Computed values

We ran DFT (r2SCAN) on Cd2SSe4Te5Zn8 in Pm, #6 (remark: doubtful: it includes the strain energy of another functional's geometry) and found that its E_mix (ref. CdZn4S3Se2 and CdZn4Te3Se2, both Cm) is -1.229 meV per atom.

We ran DFT (r2SCAN) on Cd2Zn8Te3S3Se4 in Pm (remark: doubtful: it includes the strain energy of another functional's geometry) and found that its E_mix (ref. CdZn4S3Se2 and CdZn4Te3Se2, both Cm) is 9.525 meV per atom.